First-principles data

pristine p(2×2)-reconstructed Si(100) with buckled dimers, surface Si atom (bonded to 3 Si, and to F of the adsorbate; 0.3 Å below the adsorbate-free surface's top heavy atom) beside reacted SiF4 (split into F3Si (on Si) and F (on Si)), areal coverage of 0.85 per square nanometer by HSE06 ΔSCF on r2SCAN+rVV10 geometries (remark: its lab check passed, but had no case like this; other products may be lower) => core-level Si 2p3/2 binding energy (from the vacuum level of the adsorbate-free surface, calibrated to one measured line) 105.47 eV, core-level Si 2p3/2 binding-energy shift (relative to the substrate's own line) 1.18 eV
Si$_{0.5}$Ge$_{0.5}$(100)(2×1) surface with one hydrogen atom bonded to each end of every dimer, surface Si atom (bonded to H, Si and Ge, and to N of the adsorbate; level with the adsorbate-free surface's top heavy atom) beside reacted Sn(NMe2)4 (split into C6H18N3Sn (on Ge) and C2H6N (on Si)), areal coverage of 0.82 per square nanometer by r2SCAN ΔSCF on r2SCAN+rVV10 geometries (remark: its lab check passed, but had no case like this; one random arrangement of the alloy; other products may be lower) => core-level Si 2p3/2 binding energy (from the vacuum level of the adsorbate-free surface, calibrated to one measured line) 104.48 eV, core-level Si 2p3/2 binding-energy shift (relative to the substrate's own line) 0.53 eV, initial-state part of the Si 2p3/2 shift (relative to the substrate's own line) 0.00 eV, final-state (screening) part of the Si 2p3/2 shift (relative to the substrate's own line) 0.53 eV
amorphous Si$_3$N$_4$ (NH$_2$: 4.3 nm⁻², NH: 4.3 nm⁻²), surface Si atom (bonded to 4 N; 3.6 Å below the adsorbate-free surface's top heavy atom) beside intact adsorbed Hf(NMe2)4, areal coverage of 0.86 per square nanometer by PBEsol ΔSCF on r2SCAN+rVV10 geometries (remark: its lab check passed, but had no case like this; one small patch, and a learned potential made the glass; the surface is metastable, as it has a lower form; a bond of the surface opens) => core-level Si 2p3/2 binding energy (from the vacuum level of the adsorbate-free surface, calibrated to one measured line) 105.20 eV, core-level Si 2p3/2 binding-energy shift (relative to the substrate's own line) 0.09 eV
bare CoSi2(111), ending in a Si-Co-Si trilayer, surface Si atom (bonded to 3 Co and 2 Si, and to O of the adsorbate; level with the adsorbate-free surface's top heavy atom; one of 2 alike) beside intact adsorbed SO2, coverage 0.91 per nm² by PBEsol ΔSCF on r2SCAN+rVV10 geometries (remark: its lab check passed, but had no case like this) => core-level Si 2p3/2 binding energy (from the Fermi level, calibrated to one measured line) 99.87 eV, core-level Si 2p3/2 binding-energy shift (relative to the substrate's own line) 0.30 eV